Simulation summary

With r²SCAN0, we obtain for TlB2F7 (Pa-3, #205) a formation energy of -3.0 eV per atom.